Calculated properties

TiV2O4 (Imma), start: HSE06
functional: spin-polarised G₀W₀@HSE06
onset of empty d states above E_C in HSE06-based G0W0: 0.00 eV